Relaxed structures from a DFT study of these cases:
- a Si dangling bond (backed by three Si, a model of the Pb1 centre) with As in place of the Si near the interface of Si4O5N2 on Si(001)
- a Si dangling bond (backed by three Si, a model of the Pb1 centre) near the interface of Si4O5N2 on Si(001)

They can include metastable forms and reference structures, such as a clean host or a free molecule. Learned potentials proposed many of the starting structures, and made any amorphous part.

A periodic cell (AsH5N22O54Si153, charge +2), relaxed in r2SCAN:
235
Lattice="11.5491 0 0 0 11.5491 0 -0.5436 -0.5228 28.8671" pbc="T T T"
Si 5.617 7.414 0.024
O 11 7.332 0.168
O 0.431 11.333 0.28
O 3.35 11.264 0.354
Si 9.316 3.871 0.546
Si 10.342 11.439 0.494
Si 4.994 11.271 0.618
Si 2.163 3.572 0.689
O 4.932 6.181 0.733
As 2.141 7.504 0.814
Si 5.156 3.317 0.854
Si 9.598 7.517 1.073
Si 1.872 11.286 1.117
O 6.425 8.21 1.162
Si 9.591 1.805 1.797
Si 5.78 9.524 2.042
Si 9.637 9.628 2.018
Si 5.505 1.472 2.129
Si 5.394 5.268 2.09
Si 1.78 5.539 2.077
Si 1.855 1.78 2.227
Si 9.401 5.533 2.214
Si 1.834 9.286 2.308
Si 7.61 1.707 3.247
Si 11.378 1.826 3.409
Si 7.394 5.603 3.393
Si 7.68 9.622 3.412
Si 11.397 5.53 3.466
Si 3.848 9.303 3.493
Si 11.417 9.428 3.547
Si 3.713 1.637 3.62
Si 3.615 5.485 3.57
Si 7.503 3.634 4.714
Si 7.526 7.581 4.717
Si 7.611 -0.083 4.812
Si 11.37 7.469 4.838
Si 11.411 11.418 4.793
Si 3.701 3.584 4.932
Si 11.386 3.657 4.87
Si 3.715 7.434 4.889
Si 3.728 11.237 4.88
Si 1.754 3.624 6.244
Si 5.659 3.629 6.206
Si 9.418 3.666 6.157
Si 1.754 7.492 6.197
Si 5.663 7.512 6.188
Si 9.425 7.498 6.153
Si 1.771 11.341 6.176
Si 5.672 11.36 6.177
Si 9.509 11.404 6.183
Si 5.66 5.58 7.549
Si 9.435 5.588 7.541
Si 1.732 9.431 7.533
Si 5.634 9.442 7.545
Si 9.456 9.448 7.511
Si 1.776 1.693 7.568
Si 5.63 1.709 7.561
Si 9.468 1.753 7.557
Si 1.765 5.577 7.575
Si -0.149 1.716 8.916
Si 3.702 1.712 8.911
Si 7.544 1.706 8.919
Si 3.714 5.595 8.914
Si 7.547 5.59 8.942
Si 11.373 5.59 8.918
Si 3.67 9.46 8.869
Si 7.55 9.453 8.906
Si 11.374 9.451 8.894
Si 3.673 7.559 10.249
Si -0.149 3.64 10.26
Si 3.697 3.639 10.25
Si 7.527 3.635 10.253
Si -0.16 7.549 10.259
Si 7.539 7.543 10.27
Si 3.672 11.348 10.279
Si -0.164 11.35 10.3
Si 7.53 11.353 10.312
Si 1.781 3.624 11.624
Si 5.611 3.649 11.618
Si 9.455 3.596 11.584
Si 1.757 7.532 11.646
Si 5.595 7.627 11.607
Si 9.474 7.575 11.614
Si 1.771 -0.201 11.679
Si 5.577 -0.192 11.66
Si 9.465 -0.189 11.668
Si 9.488 5.572 12.81
Si 5.538 5.66 12.838
Si 1.759 5.558 12.946
Si 1.751 1.726 13.049
Si 5.567 1.732 13.01
Si 9.449 1.726 13.038
Si 1.808 9.434 13.072
Si 5.62 9.493 13.105
Si 9.453 9.464 13.062
Si 7.528 5.74 14.028
Si -0.214 5.411 14.236
Si 3.693 5.645 14.302
Si -0.183 1.682 14.433
Si 7.489 1.697 14.376
Si 3.676 1.787 14.432
Si -0.152 9.396 14.393
Si 3.716 9.437 14.522
Si 7.562 9.599 14.508
Si 7.323 3.832 15.277
Si -0.129 7.337 15.516
Si 7.528 7.519 15.572
Si 3.606 3.781 15.74
Si -0.184 -0.26 15.802
Si 3.734 -0.122 15.813
Si -0.266 3.591 15.821
Si 3.729 7.452 15.862
Si 7.618 -0.038 16.053
Si 9.06 3.837 16.752
Si 5.619 4.425 16.794
Si 9.482 7.06 16.773
Si 5.774 6.78 16.938
Si 1.678 6.857 16.924
Si 1.745 0.164 17.019
H 1.724 1.663 17.012
Si 1.696 4.354 17.061
Si 5.574 -0.059 17.317
N 9.276 5.406 17.413
Si 9.679 -0.056 17.473
O 8.294 2.74 17.777
O 1.356 7.816 18.224
O 5.346 10.094 18.212
O 6.037 3.939 18.34
N 5.643 1.327 18.434
N 9.75 7.618 18.411
O 10.234 1.11 18.52
O 1.96 3.703 18.549
O 6.269 6.965 18.497
O 9.464 10.221 18.456
Si 6.893 2.583 18.61
Si 9.674 5.993 18.953
Si 1.83 -0.061 19.356
Si 9.37 8.925 19.419
O 11.1 5.426 19.473
N 3.544 -0.114 19.619
O 3.392 8.653 19.561
Si 4.405 9.926 19.552
Si 1.784 8.36 19.681
Si 4.526 1.309 19.796
N 1.029 1.478 19.948
Si 7.111 7.06 19.88
Si 10.851 1.317 20.029
Si 1.903 3.031 20.03
N 7.78 8.659 20.013
N 1.161 9.979 20.032
O 7.396 2.311 20.115
N 8.455 5.922 20.13
N 3.469 2.523 20.563
O 1.324 7.095 20.681
O 7.539 -0.309 20.811
Si 0.419 5.691 20.824
O 10.354 9.014 20.762
O 5.388 9.692 20.815
O 10.576 -0.014 20.897
O 10.131 2.498 20.889
H 6.119 6.839 20.935
O 1.303 4.286 20.978
Si 6.992 9.74 21.061
Si 7.034 1.179 21.242
Si -0.121 10.191 21.16
N 5.353 1.159 21.353
Si 8.982 5.638 21.732
N 10.717 5.863 22.044
H 2.887 0.541 22.103
Si 3.865 1.631 22.07
O 8.595 4.152 22.228
Si 9.235 2.673 22.252
O 7.991 1.641 22.463
O 8.079 6.678 22.596
O 7.278 9.264 22.604
O 0.546 10.393 22.64
Si 7.203 7.815 23.312
O 5.619 7.4 23.399
O 3.925 2.096 23.64
O 10.156 2.491 23.562
H 1.262 4.809 23.731
Si 10.923 6.183 23.724
O 10.731 7.77 24.066
Si 0.999 10.924 24.125
N 0.84 5.517 24.319
O 3.204 8.115 24.338
O 2.499 -0.023 24.38
O 9.619 5.559 24.517
O 0.036 0.578 24.588
Si 4.691 7.589 24.7
H 7.182 4.217 24.803
Si 3.566 1.091 24.904
Si 10.505 1.715 24.925
N 7.798 7.798 24.934
N 0.844 9.514 25.083
Si 10.876 8.798 25.316
O 4.91 0.332 25.406
N 7.082 5.061 25.352
Si 8.384 6.182 25.354
O 9.76 9.958 25.421
O 4.595 6.168 25.541
Si 2.156 8.55 25.526
O 9.238 0.995 25.643
N 5.365 8.723 25.801
O -0.471 2.824 25.945
Si 1.338 5.608 25.967
Si 7.047 8.934 26.009
N 7.276 10.645 26.011
O 3.054 2.009 26.144
Si 8.914 -0.469 26.246
O 1.793 7.137 26.24
Si 5.678 5.221 26.265
O 2.469 4.528 26.404
Si 5.929 -0.002 26.633
O 2.913 9.505 26.583
O 10.871 7.967 26.706
N 5.07 3.778 26.892
Si 3.362 3.336 27.044
N -0.01 5.293 27
N 8.86 6.256 26.988
Si 4.391 9.221 27.111
O 6.471 1.382 27.293
Si -0.402 3.646 27.324
Si 10.49 6.566 27.427
O 7.431 8.494 27.544
O 6.191 6.224 27.741
O 9.234 11.02 27.84
N 5.093 10.602 27.853
Si 6.058 2.798 27.987
Si 7.774 6.992 28.049
O 4.174 7.938 28.111
O 0.678 2.881 28.24
O 9.817 3.601 28.209
O 7.386 3.527 28.543
N 3.156 3.026 28.752

A periodic cell (AsH5N22O54Si153, charge +1, net moment 1 μB), relaxed in HSE06:
235
Lattice="11.5491 0 0 0 11.5491 0 -0.5436 -0.5228 28.8671" pbc="T T T"
Si 5.617 7.414 0.04
O 10.983 7.32 0.172
O 0.418 11.334 0.303
O 3.336 11.258 0.363
Si 10.332 11.435 0.523
Si 9.308 3.858 0.56
Si 4.977 11.266 0.628
Si 2.156 3.581 0.703
O 4.946 6.176 0.745
As 2.148 7.506 0.838
Si 5.137 3.32 0.864
Si 9.587 7.513 1.08
Si 1.863 11.284 1.135
O 6.417 8.216 1.173
Si 9.588 1.802 1.818
Si 9.632 9.622 2.033
Si 5.49 1.471 2.132
Si 5.386 5.263 2.107
Si 1.774 5.537 2.093
Si 5.767 9.528 2.054
Si 1.855 1.782 2.233
Si 9.39 5.528 2.22
Si 1.833 9.292 2.328
Si 7.6 1.704 3.255
Si 11.379 1.827 3.422
Si 7.386 5.597 3.407
Si 7.671 9.62 3.42
Si 11.387 5.529 3.474
Si 3.84 9.314 3.511
Si 3.708 1.639 3.634
Si 3.604 5.487 3.583
Si 11.413 9.426 3.559
Si 7.499 3.628 4.724
Si 7.521 7.579 4.724
Si 7.605 -0.084 4.818
Si 11.365 7.467 4.844
Si 11.408 11.42 4.797
Si 3.701 3.585 4.942
Si 11.382 3.658 4.879
Si 3.715 7.438 4.896
Si 3.727 11.244 4.893
Si 5.656 3.628 6.219
Si 9.414 3.663 6.165
Si 1.749 7.492 6.202
Si 5.659 7.512 6.197
Si 9.42 7.497 6.16
Si 1.765 11.344 6.182
Si 5.669 11.364 6.188
Si 9.506 11.405 6.186
Si 1.752 3.627 6.251
Si 9.431 5.587 7.548
Si 1.727 9.434 7.533
Si 9.453 9.449 7.515
Si 1.771 1.693 7.573
Si 5.632 1.707 7.571
Si 9.464 1.75 7.565
Si 1.765 5.58 7.581
Si 5.662 5.581 7.557
Si 5.634 9.443 7.552
Si -0.152 1.718 8.923
Si 3.698 1.713 8.914
Si 7.542 1.707 8.929
Si 3.713 5.596 8.919
Si 11.37 5.591 8.922
Si 3.664 9.461 8.868
Si 7.549 9.455 8.913
Si 11.371 9.453 8.897
Si 7.545 5.59 8.952
Si -0.15 3.642 10.266
Si 3.697 3.638 10.254
Si 7.529 3.634 10.262
Si 7.541 7.547 10.278
Si -0.162 7.552 10.263
Si 3.671 7.564 10.251
Si 3.67 11.347 10.281
Si -0.166 11.351 10.306
Si 7.531 11.352 10.321
Si 1.781 3.627 11.625
Si 5.609 3.65 11.62
Si 9.454 3.601 11.59
Si 1.755 7.532 11.647
Si 5.591 7.632 11.606
Si 9.474 7.578 11.62
Si 1.77 -0.199 11.681
Si 5.572 -0.191 11.661
Si 9.464 -0.185 11.677
Si 9.492 5.577 12.817
Si 5.543 5.662 12.833
Si 1.76 5.559 12.95
Si 5.568 1.731 13.011
Si 9.448 1.733 13.045
Si 1.75 1.73 13.052
Si 1.806 9.435 13.074
Si 5.62 9.495 13.108
Si 9.453 9.466 13.069
Si 7.524 5.745 14.018
Si -0.211 5.417 14.235
Si 3.699 5.646 14.293
Si -0.183 1.693 14.431
Si 7.485 1.703 14.372
Si 3.676 1.791 14.427
Si -0.15 9.399 14.395
Si 3.714 9.436 14.52
Si 7.559 9.602 14.51
Si 7.331 3.84 15.274
Si -0.129 7.34 15.521
Si 7.531 7.516 15.567
Si 3.609 3.787 15.735
Si -0.189 -0.25 15.798
Si 3.73 -0.119 15.807
Si -0.27 3.6 15.823
Si 3.735 7.446 15.854
Si 7.613 -0.031 16.051
Si 9.06 3.845 16.746
Si 5.62 4.428 16.78
Si 9.478 7.058 16.766
Si 5.78 6.778 16.93
Si 1.687 6.854 16.911
Si 1.741 0.183 17.006
H 1.727 1.683 16.995
Si 1.697 4.357 17.046
Si 5.565 -0.049 17.311
N 9.277 5.41 17.421
Si 9.672 -0.046 17.464
O 8.286 2.742 17.765
O 1.384 7.805 18.223
O 5.337 10.111 18.213
O 6.029 3.937 18.328
N 5.634 1.335 18.428
N 9.736 7.627 18.403
O 9.459 10.228 18.446
O 10.228 1.108 18.524
O 1.954 3.716 18.544
O 6.275 6.972 18.491
Si 6.887 2.587 18.595
Si 9.669 6.008 18.951
Si 1.827 -0.048 19.341
Si 9.368 8.937 19.408
O 11.09 5.448 19.486
N 3.538 -0.099 19.616
O 3.396 8.668 19.574
Si 4.401 9.944 19.552
Si 1.791 8.366 19.674
Si 4.52 1.323 19.785
N 1.026 1.49 19.939
Si 7.115 7.077 19.871
Si 10.851 1.317 20.025
Si 1.897 3.045 20.019
N 7.781 8.676 20.012
N 1.167 9.987 20.02
O 7.39 2.31 20.1
N 8.455 5.943 20.134
N 3.459 2.53 20.558
O 1.325 7.109 20.684
O 10.359 9.026 20.745
O 7.533 -0.3 20.835
Si 0.417 5.709 20.826
O 5.386 9.711 20.812
O 10.591 -0.012 20.896
O 10.13 2.483 20.903
H 6.121 6.863 20.929
O 1.298 4.301 20.971
Si 6.987 9.747 21.062
Si -0.112 10.193 21.149
Si 7.023 1.192 21.233
N 5.344 1.176 21.34
Si 8.983 5.651 21.731
H 2.885 0.54 22.095
Si 3.856 1.636 22.058
N 10.716 5.884 22.05
O 8.613 4.16 22.218
Si 9.228 2.674 22.255
O 7.967 1.665 22.457
O 8.066 6.674 22.601
O 7.261 9.255 22.601
O 0.55 10.388 22.635
Si 7.186 7.811 23.31
O 5.604 7.397 23.402
O 3.922 2.091 23.63
O 10.126 2.477 23.579
H 1.25 4.817 23.728
Si 10.911 6.188 23.732
O 10.723 7.77 24.09
Si 0.99 10.922 24.121
N 0.821 5.51 24.325
O 3.197 8.105 24.345
O 2.481 -0.007 24.377
O 9.602 5.568 24.514
O 0.015 0.565 24.582
Si 4.685 7.587 24.707
H 7.181 4.214 24.832
Si 3.56 1.096 24.898
Si 10.49 1.701 24.938
N 7.777 7.8 24.932
N 0.84 9.512 25.083
Si 10.874 8.795 25.338
O 4.894 0.323 25.405
N 7.076 5.066 25.364
Si 8.372 6.191 25.355
Si 2.148 8.539 25.529
O 9.75 9.944 25.461
O 4.6 6.171 25.551
O 9.233 0.977 25.663
N 5.352 8.729 25.801
O -0.484 2.804 25.961
Si 1.321 5.598 25.971
Si 7.032 8.935 26.012
N 7.264 10.645 26.026
O 3.063 2.021 26.136
O 1.779 7.127 26.233
Si 5.677 5.227 26.282
Si 8.903 11.07 26.277
O 2.458 4.525 26.402
Si 5.907 -0.007 26.638
O 2.903 9.485 26.59
O 10.882 7.959 26.722
N 5.064 3.786 26.905
N -0.027 5.283 27
N 8.854 6.272 26.985
Si 3.357 3.342 27.05
Si 4.382 9.215 27.119
O 6.434 1.38 27.294
Si -0.417 3.636 27.336
Si 10.483 6.562 27.437
O 7.414 8.491 27.542
O 6.188 6.224 27.752
N 5.074 10.598 27.857
O 9.217 11.016 27.869
Si 6.04 2.794 28.001
Si 7.767 6.996 28.052
O 4.18 7.931 28.114
O 9.801 3.594 28.215
O 0.664 2.889 28.259
O 7.377 3.496 28.558
N 3.144 3.032 28.753

A periodic cell (AsH5N22O54Si153), relaxed in HSE06:
235
Lattice="11.5491 0 0 0 11.5491 0 -0.5436 -0.5228 28.8671" pbc="T T T"
O 10.889 7.286 0.15
O 0.395 11.347 0.329
O 3.305 11.328 0.342
Si 10.302 11.412 0.519
Si 9.298 3.829 0.567
O 5.054 6.037 0.617
Si 4.944 11.254 0.636
Si 2.198 3.588 0.674
Si 4.494 7.548 0.679
Si 5.174 3.293 0.828
As 2.154 7.587 0.798
Si 9.458 7.442 0.999
Si 1.849 11.341 1.137
Si 9.569 1.785 1.825
O 5.452 8.067 1.883
Si 5.449 5.247 2.043
Si 9.562 9.567 1.969
Si 5.485 1.466 2.139
Si 1.856 5.567 2.063
Si 1.847 1.831 2.242
Si 9.395 5.509 2.224
Si 5.522 9.663 2.304
Si 1.86 9.372 2.356
Si 7.587 1.715 3.265
Si 11.363 1.856 3.418
Si 7.396 5.597 3.405
Si 11.426 5.567 3.422
Si 7.619 9.635 3.386
Si 11.37 9.43 3.496
Si 3.703 1.723 3.642
Si 3.672 5.561 3.554
Si 3.69 9.563 3.761
Si 7.499 3.645 4.731
Si 7.504 7.598 4.703
Si 7.583 -0.078 4.812
Si 11.365 7.493 4.819
Si 11.381 11.432 4.768
Si 3.712 3.675 4.937
Si 11.393 3.706 4.855
Si 3.708 7.516 4.9
Si 3.638 11.45 5.062
Si 9.412 7.527 6.135
Si 1.752 3.679 6.244
Si 5.658 3.663 6.227
Si 9.423 3.701 6.154
Si 1.74 7.53 6.198
Si 5.654 7.552 6.195
Si 5.663 11.419 6.22
Si 9.487 11.429 6.177
Si 1.666 11.433 6.26
Si 9.425 5.625 7.539
Si 1.712 9.473 7.54
Si 9.45 9.474 7.506
Si 1.725 1.778 7.617
Si 5.636 1.757 7.597
Si 9.465 1.785 7.555
Si 1.75 5.624 7.585
Si 5.657 5.621 7.558
Si 5.627 9.479 7.556
Si 3.686 1.748 8.919
Si 7.551 1.752 8.938
Si 3.705 5.63 8.918
Si 11.357 5.629 8.927
Si 3.655 9.494 8.87
Si 7.547 9.489 8.911
Si 11.36 9.484 8.904
Si 11.365 1.776 8.958
Si 7.542 5.627 8.951
Si -0.172 -0.163 10.311
Si 3.665 -0.171 10.284
Si 7.534 -0.162 10.321
Si -0.172 3.693 10.292
Si 3.691 3.673 10.258
Si 7.531 3.676 10.27
Si -0.17 7.586 10.271
Si 3.665 7.595 10.253
Si 7.539 7.581 10.279
Si 9.442 3.643 11.616
Si 1.776 3.658 11.631
Si 5.606 3.68 11.622
Si 9.468 7.608 11.628
Si 5.588 7.661 11.605
Si 1.768 -0.172 11.685
Si 5.572 -0.162 11.659
Si 9.463 -0.156 11.685
Si 1.751 7.56 11.652
Si 9.487 5.614 12.837
Si 5.542 5.692 12.836
Si 5.569 1.758 13.013
Si 1.76 5.588 12.957
Si 1.75 1.757 13.055
Si 9.448 1.762 13.054
Si 1.806 9.462 13.078
Si 5.621 9.523 13.108
Si 9.453 9.494 13.076
Si 7.519 5.775 14.03
Si -0.208 5.441 14.244
Si 3.701 5.67 14.298
Si -0.179 1.713 14.437
Si 7.485 1.724 14.378
Si 3.678 1.812 14.43
Si -0.149 9.421 14.4
Si 3.717 9.457 14.523
Si 7.559 9.626 14.515
Si 7.334 3.862 15.277
Si -0.122 7.362 15.528
Si 7.534 7.542 15.579
Si 3.615 3.809 15.737
Si -0.184 -0.23 15.805
Si 3.734 -0.1 15.81
Si -0.262 3.619 15.829
Si 3.743 7.466 15.861
Si 7.619 -0.011 16.056
Si 9.066 3.861 16.745
Si 5.627 4.445 16.787
Si 9.486 7.075 16.771
Si 5.789 6.795 16.942
Si 1.695 6.873 16.918
Si 1.747 0.191 17.017
H 1.732 1.69 17.01
Si 1.707 4.371 17.057
Si 5.572 -0.036 17.311
N 9.289 5.426 17.417
Si 9.68 -0.036 17.474
O 8.294 2.755 17.762
O 1.395 7.832 18.224
O 5.353 10.12 18.209
O 6.038 3.948 18.331
N 5.641 1.348 18.425
N 9.756 7.635 18.406
O 9.469 10.232 18.446
O 10.237 1.112 18.538
O 1.979 3.713 18.544
O 6.294 6.977 18.497
Si 6.896 2.596 18.596
Si 9.692 6.014 18.951
Si 1.842 -0.047 19.354
Si 9.383 8.941 19.413
O 11.121 5.456 19.467
N 3.556 -0.096 19.611
O 3.418 8.674 19.569
Si 4.424 9.949 19.553
Si 1.813 8.374 19.681
Si 4.534 1.327 19.79
N 1.042 1.492 19.943
Si 7.137 7.072 19.881
Si 10.868 1.317 20.039
Si 1.917 3.045 20.024
N 7.798 8.675 20.014
N 1.189 9.991 20.04
O 7.402 2.311 20.096
N 8.481 5.937 20.131
N 3.476 2.526 20.57
O 1.354 7.108 20.675
O 10.377 9.028 20.744
O 7.554 -0.3 20.828
Si 0.439 5.712 20.818
O 5.41 9.715 20.809
O 10.618 -0.013 20.91
O 10.146 2.483 20.91
H 6.135 6.85 20.927
O 1.318 4.303 20.963
Si 7.011 9.746 21.074
Si 7.042 1.19 21.232
Si -0.093 10.187 21.172
N 5.362 1.169 21.336
Si 9.009 5.655 21.737
N 10.745 5.886 22.034
H 2.901 0.518 22.083
Si 3.874 1.612 22.07
O 8.637 4.16 22.217
Si 9.249 2.672 22.27
O 7.98 1.669 22.454
O 8.075 6.688 22.566
O 7.3 9.262 22.604
O 0.551 10.356 22.661
Si 7.207 7.814 23.323
O 5.62 7.435 23.381
O 3.95 2.04 23.642
O 10.152 2.442 23.58
H 1.28 4.788 23.729
Si 10.948 6.177 23.724
O 10.779 7.76 24.075
Si 1.005 10.883 24.154
H 7.058 4.383 24.35
N 0.845 5.481 24.322
O 2.503 -0.056 24.365
O 3.215 8.082 24.361
O 9.63 5.551 24.455
O 0.036 0.538 24.604
Si 4.696 7.512 24.707
Si 3.577 1.042 24.913
Si 10.485 1.658 24.948
N 7.809 7.754 24.925
N 0.873 9.483 25.127
N 7.099 4.957 25.178
Si 8.368 6.097 25.316
O 4.9 0.265 25.43
O 4.599 6.028 25.387
Si 10.898 8.759 25.351
O 9.777 9.911 25.459
O 9.213 0.916 25.623
Si 2.184 8.496 25.564
N 5.361 8.616 25.849
O 11.029 2.757 25.988
Si 1.334 5.554 25.977
Si 7.042 8.834 26.048
N 7.262 10.555 26.043
O 3.033 1.963 26.125
Si 5.728 5.147 26.181
O 1.801 7.076 26.246
Si 8.893 11.014 26.265
O 2.461 4.471 26.397
Si 5.915 -0.081 26.664
O 10.883 7.909 26.718
O 2.945 9.379 26.669
N 5.089 3.678 26.804
N 8.857 6.167 26.937
Si 3.394 3.293 27.014
N -0.019 5.249 27.001
Si 4.435 9.104 27.196
O 6.464 1.301 27.309
Si -0.41 3.61 27.348
O 6.283 6.027 27.44
Si 10.447 6.511 27.419
O 7.44 8.379 27.561
Si 6.059 2.752 27.939
Si 7.618 6.795 27.948
N 5.088 10.541 27.894
O 9.222 11.008 27.857
O 0.693 2.866 28.248
O 9.845 3.569 28.278
O 4.343 7.916 28.273
O 7.404 3.428 28.522
N 3.175 2.989 28.726

A periodic cell (AsH5N22O54Si153, charge +2), relaxed in HSE06:
235
Lattice="11.5491 0 0 0 11.5491 0 -0.5436 -0.5228 28.8671" pbc="T T T"
Si 5.633 7.437 0.043
O 11.167 7.35 0.207
O 0.418 11.343 0.272
O 3.34 11.242 0.371
Si 10.334 11.46 0.507
Si 9.327 3.862 0.557
Si 4.985 11.283 0.625
Si 2.158 3.541 0.664
O 4.857 6.283 0.793
As 1.697 7.468 0.763
Si 5.15 3.356 0.858
Si 9.664 7.537 1.117
O 6.479 8.24 1.143
Si 1.855 11.293 1.11
Si 9.587 1.81 1.817
Si 5.792 9.533 2.039
Si 9.645 9.654 2.038
Si 5.491 1.498 2.12
Si 5.359 5.304 2.098
Si 1.705 5.464 2.093
Si 1.849 1.776 2.225
Si 9.39 5.531 2.217
Si 1.765 9.304 2.312
Si 7.596 1.711 3.249
Si 11.373 1.827 3.418
Si 7.371 5.623 3.393
Si 3.833 9.25 3.45
Si 7.675 9.618 3.426
Si 11.352 5.512 3.513
Si 3.704 1.633 3.616
Si 3.576 5.492 3.57
Si 11.387 9.436 3.598
Si 7.487 3.641 4.707
Si 7.515 7.583 4.73
Si 7.599 -0.078 4.812
Si 3.7 11.213 4.839
Si 11.4 11.435 4.813
Si 3.667 3.578 4.927
Si 11.365 3.636 4.9
Si 3.692 7.428 4.897
Si 11.353 7.463 4.861
Si 5.635 3.636 6.194
Si 9.389 3.662 6.169
Si 1.736 7.489 6.213
Si 5.647 7.509 6.193
Si 9.406 7.494 6.173
Si 1.765 11.336 6.176
Si 5.644 11.342 6.154
Si 9.491 11.407 6.192
Si 1.738 3.62 6.261
Si 5.605 1.7 7.538
Si 1.718 9.434 7.537
Si 5.619 9.441 7.545
Si 9.443 9.45 7.519
Si 1.767 1.684 7.574
Si 9.447 1.749 7.569
Si 1.754 5.574 7.588
Si 5.647 5.577 7.551
Si 9.42 5.582 7.554
Si -0.162 1.713 8.92
Si 3.692 1.71 8.912
Si 7.515 1.699 8.914
Si 3.704 5.593 8.921
Si 11.36 5.587 8.927
Si 3.655 9.459 8.87
Si 7.534 9.453 8.91
Si 11.361 9.452 8.9
Si 7.529 5.585 8.95
Si -0.158 3.636 10.267
Si 3.691 3.634 10.254
Si 7.512 3.626 10.254
Si -0.171 7.55 10.264
Si 7.528 7.543 10.275
Si 3.663 7.561 10.252
Si -0.176 11.35 10.308
Si 3.663 11.345 10.281
Si 7.514 11.351 10.316
Si 1.774 3.622 11.626
Si 5.6 3.646 11.621
Si 9.441 3.594 11.584
Si 1.748 7.529 11.648
Si 5.582 7.629 11.607
Si 9.463 7.574 11.617
Si 1.763 -0.201 11.681
Si 5.563 -0.194 11.663
Si 9.451 -0.187 11.673
Si 9.481 5.571 12.812
Si 5.535 5.659 12.833
Si 5.561 1.728 13.013
Si 9.439 1.73 13.043
Si 1.753 5.556 12.95
Si 1.744 1.726 13.054
Si 1.8 9.432 13.073
Si 5.613 9.491 13.109
Si 9.442 9.463 13.066
Si 7.516 5.743 14.018
Si -0.22 5.413 14.232
Si 3.693 5.643 14.294
Si -0.19 1.688 14.43
Si 7.478 1.7 14.373
Si 3.671 1.788 14.43
Si -0.159 9.395 14.39
Si 3.708 9.433 14.52
Si 7.552 9.599 14.51
Si 7.325 3.838 15.275
Si -0.136 7.337 15.519
Si 7.524 7.513 15.569
Si 3.605 3.785 15.736
Si -0.192 -0.256 15.795
Si 3.728 -0.123 15.808
Si -0.275 3.597 15.821
Si 3.731 7.443 15.854
Si 7.609 -0.035 16.049
Si 9.056 3.844 16.746
Si 5.616 4.426 16.784
Si 9.473 7.056 16.767
Si 5.775 6.776 16.937
Si 1.682 6.854 16.91
Si 1.738 0.181 17.004
H 1.72 1.681 16.988
Si 1.692 4.357 17.044
Si 5.564 -0.055 17.313
N 9.273 5.409 17.424
Si 9.669 -0.051 17.459
O 8.285 2.737 17.762
O 1.383 7.805 18.223
O 5.34 10.109 18.221
O 6.028 3.933 18.329
N 5.634 1.332 18.426
N 9.731 7.626 18.405
O 9.451 10.229 18.447
O 10.232 1.106 18.512
O 1.949 3.719 18.541
O 6.272 6.971 18.497
Si 6.887 2.583 18.594
Si 9.667 6.007 18.953
Si 1.829 -0.047 19.339
Si 9.364 8.937 19.409
O 11.088 5.448 19.489
N 3.539 -0.1 19.619
O 3.397 8.668 19.578
Si 4.403 9.942 19.559
Si 1.792 8.366 19.673
Si 4.521 1.322 19.781
N 1.027 1.491 19.935
Si 7.113 7.076 19.877
Si 10.852 1.319 20.013
Si 1.898 3.046 20.015
N 7.781 8.673 20.022
N 1.167 9.989 20.019
O 7.392 2.305 20.099
N 8.457 5.945 20.142
N 3.462 2.533 20.553
O 1.325 7.11 20.685
O 10.357 9.03 20.746
O 7.534 -0.305 20.849
Si 0.424 5.709 20.822
O 5.386 9.707 20.823
O 10.59 -0.005 20.891
O 10.127 2.489 20.883
H 6.128 6.859 20.943
O 1.302 4.302 20.971
Si 6.987 9.743 21.073
Si -0.114 10.199 21.142
Si 7.022 1.19 21.233
N 5.344 1.175 21.338
Si 8.992 5.649 21.732
H 2.879 0.555 22.099
Si 3.859 1.643 22.052
N 10.724 5.882 22.054
Si 9.23 2.671 22.238
O 8.624 4.162 22.23
O 7.969 1.668 22.456
O 8.096 6.668 22.632
O 7.27 9.25 22.615
O 0.544 10.4 22.634
Si 7.212 7.808 23.325
O 5.635 7.382 23.429
O 3.935 2.096 23.629
O 10.144 2.463 23.553
H 1.289 4.844 23.697
Si 10.927 6.187 23.728
O 10.735 7.767 24.1
Si 1 10.93 24.111
N 0.844 5.51 24.312
O 2.493 -0.007 24.374
O 3.226 8.1 24.352
O 0.031 0.568 24.603
O 9.642 5.569 24.557
Si 4.71 7.581 24.724
Si 3.575 1.096 24.887
Si 10.49 1.7 24.916
H 7.24 4.209 24.884
N 7.802 7.798 24.959
N 0.859 9.514 25.072
Si 10.894 8.806 25.329
O 4.905 0.317 25.401
N 7.123 5.066 25.41
Si 8.409 6.199 25.381
Si 2.166 8.544 25.519
O 9.765 9.945 25.468
O 9.23 0.978 25.642
O 4.631 6.17 25.581
N 5.369 8.714 25.833
O 11.032 2.822 25.942
Si 1.359 5.598 25.946
Si 7.048 8.931 26.033
N 7.271 10.639 26.031
O 3.086 2.017 26.135
O 1.798 7.129 26.229
Si 8.908 -0.473 26.265
Si 5.709 5.224 26.299
O 2.49 4.529 26.385
Si 5.913 -0.01 26.634
O 2.91 9.489 26.589
O 10.913 7.978 26.732
N 5.087 3.787 26.912
Si 3.378 3.341 27.036
N 0.016 5.282 26.995
N 8.902 6.281 27.03
Si 4.383 9.217 27.13
O 6.438 1.373 27.301
Si -0.4 3.632 27.318
Si 10.54 6.566 27.409
O 7.446 8.495 27.567
O 6.224 6.225 27.803
N 5.079 10.6 27.861
O 9.214 11.036 27.861
Si 6.062 2.791 28
Si 7.813 7.013 28.088
O 4.158 7.945 28.147
O 0.691 2.854 28.205
O 9.856 3.638 28.255
O 7.414 3.488 28.531
N 3.156 3.047 28.744
